Calculated properties

Calculations on the breaking of the Al-O bond in a cluster model of Al2O3, Al(OH)2(H2O)-OAl(OH)2(H2O), on reaction with H2PO4⁻ in the aqueous phase (3 additional explicit waters, etchant concentration 1 mol L⁻¹, via initial coordination of the entering ligand to the metal, not the lowest route located) with r2SCAN-D4/SMD//B3LYP-D4 (remark: this method missed its lab check; the metal has fewer neighbors than in many solids, so may react far more easily than its film; the metal may hold too few waters; ωB97M-V's barriers on metals are below measured ones; forms with a further bridge, which can be much lower, were left out) yield a Gibbs energy barrier at 25 °C (largest rise from the reactants or any minimum reached first) of 38.5 kJ/mol.
With ωB97M-V/SMD//B3LYP-D4, we obtain for the aqueous cleavage of the Si-N bond of Si(OPO(OH)2)(OH)2-NHSiH3 (a cluster model of nitride in phosphoric acid) by HF2⁻ (with 3 extra explicit water molecules and 1 M etchant, via an associative route) (remark: this method missed its lab check; ωB97M-V's Si-N barriers are far below those from measured etch rates) a Gibbs energy barrier at 25 °C (largest rise from the reactants or any minimum reached first) of 31.8 kJ/mol and a log10 of the Eyring rate per bond in s⁻¹ (25 °C, 1 mol/L of etchant) of 7.2.
Calculations on the cleavage of the W–O bond by HF in water for the WO2(OH)-OWO2OH cluster model of WO3 (3 additional explicit waters, etchant concentration 1 mol L⁻¹, via initial coordination of the entering ligand to the metal, not the lowest route located) with ωB97M-V/C-PCM//B3LYP-D4 (remark: this method missed its lab check; the metal has fewer neighbors than in many solids, so may react far more easily than its film; the metal may hold too few waters; ωB97M-V's barriers on metals are below measured ones; forms with a further bridge, which can be much lower, were left out) yield a Gibbs energy barrier at 25 °C (largest rise from the reactants or any minimum reached first) of 60.2 kJ/mol.
Calculations on the aqueous cleavage of the Si-Si bond of SiH3-SiH3 (a cluster model of silicon) by acid hydrolysis with H3O⁺ (3 more waters included explicitly, 1 mol dm⁻³ etchant, proceeds directly with no adduct) with LC-ωPBE-D3(BJ)/SMD//B3LYP-D4 (remark: this method missed its lab check; probably too high, as the hydronium must stay beside the bond) yield a Gibbs energy barrier at 25 °C (largest rise from the reactants or any minimum reached first) of 180.9 kJ/mol and a log10 of the Eyring rate per bond in s⁻¹ (25 °C, 1 mol/L of etchant) of -18.9.
Calculations on the breaking of the Ge-Si bond in a cluster model of SiGe, Ge(GeH3)2(OH)-SiH3, on reaction with OH⁻ in the aqueous phase (with 3 extra explicit water molecules and 1 M etchant, via an associative route) with r2SCAN-D4/SMD//B3LYP-D4 (remark: this method missed its lab check; ωB97M-V's barriers for Ge and SiGe are far above those from measured etch rates) yield a Gibbs energy barrier at 25 °C (largest rise from the reactants or any minimum reached first) of 85.7 kJ/mol and a log10 of the Eyring rate per bond in s⁻¹ (25 °C, 1 mol/L of etchant) of -2.2.
With PBE0-D3(BJ)/SMD//B3LYP-D4, we obtain for F⁻-promoted Si–O bond hydrolysis of the SiO2 cluster model Si(OH)F2-OSiH3 in water (with 3 extra explicit water molecules and 1 M etchant, via an associative route) (remark: this method missed its lab check) a Gibbs energy barrier at 25 °C (largest rise from the reactants or any minimum reached first, even off the path) of 56.0 kJ/mol and a log10 of the Eyring rate per bond in s⁻¹ (25 °C, 1 mol/L of etchant) of 3.0.
Calculations on the wet-etch reaction in which aqueous OH⁻ breaks the Si-Si bond of silicon modeled as a SiH2(SiH3)-SiH3 cluster (with 3 extra explicit water molecules and 1 M etchant, via an associative route) with ωB97M-V/C-PCM//B3LYP-D4 (remark: this method missed its lab check) yield a Gibbs energy barrier at 25 °C (largest rise from the reactants or any minimum reached first) of 46.0 kJ/mol and a log10 of the Eyring rate per bond in s⁻¹ (25 °C, 1 mol/L of etchant) of 4.7.
Calculations on the reaction Si(GeH3)3-H + F⁻ (Si-H cleavage, aqueous, SiGe cluster model) (with 3 extra explicit water molecules and 1 M etchant, via an associative route) with ωB97M-V/C-PCM//B3LYP-D4 (remark: this method missed its lab check) yield a Gibbs energy barrier at 25 °C (largest rise from the reactants or any minimum reached first) of 124.8 kJ/mol and a log10 of the Eyring rate per bond in s⁻¹ (25 °C, 1 mol/L of etchant) of -9.1.
Calculations on aqueous-phase hydrolysis of the Si–C linkage in SiF3-CH3, a cluster mimicking a low-dielectric-constant organosilicate, with the assistance of NH3 (with 3 extra explicit water molecules and 1 M etchant, via an associative route) with DLPNO-CCSD(T)/CBS//B3LYP-D4 plus ωB97M-V/SMD solvation (remark: this method missed its lab check) yield a Gibbs energy barrier at 25 °C (largest rise from the reactants or any minimum reached first) of 150.6 kJ/mol and a log10 of the Eyring rate per bond in s⁻¹ (25 °C, 1 mol/L of etchant) of -13.6.
Calculations on the aqueous oxidation of the Ge-H bond of GeH(GeH3)2-H (a cluster model of germanium) by ClO⁻ (3 further explicit waters, etchant at 1 mol/L, one-step oxidation) with ωB97M-V/C-PCM//B3LYP-D4 (remark: this method missed its lab check; B3LYP-D4 and ωB97M-V disagree, so the saddle may be misplaced; ωB97M-V's barriers for Ge and SiGe are far above those from measured etch rates) yield a Gibbs energy barrier at 25 °C (largest rise from the reactants or any minimum reached first) of 136.4 kJ/mol and a log10 of the Eyring rate per bond in s⁻¹ (25 °C, 1 mol/L of etchant) of -11.1.
With r2SCAN-D4/SMD//B3LYP-D4, we obtain for the aqueous oxidation of the Si-H bond of Si(OSiH3)(SiH3)2-H (a cluster model of silicon's native oxide) by HO2⁻ (stepwise oxidation mechanism, 3 additional explicit waters, etchant concentration 1 mol/L) (remark: this method missed its lab check) a Gibbs energy barrier at 25 °C (largest rise from the reactants or any minimum reached first) of 22.7 kJ/mol and a log10 of the Eyring rate per bond in s⁻¹ (25 °C, 1 mol/L of etchant) of 8.8.
With LC-ωPBE-D3(BJ)/SMD//B3LYP-D4, we obtain for water attack on cluster-modeled GaP (Ga(OH)2(H2O)-PH2) with Ga-P bond rupture in aqueous solution (no further explicit waters, etchant at 1 mol/L, hydrolysis) (remark: this method missed its lab check; the metal has fewer neighbors than in many solids, so may react far more easily than its film; the metal may hold too few waters; ωB97M-V's barriers on metals are below measured ones) a Gibbs energy barrier at 25 °C (largest rise from the reactants or any minimum reached first) of 74.0 kJ/mol and a log10 of the Eyring rate per bond in s⁻¹ (25 °C, in pure water) of -0.2.